formula; symmetry; method; calculated band gap [eV]
AuSi6F5; Cmcm; HSE06+D3(BJ); 0.55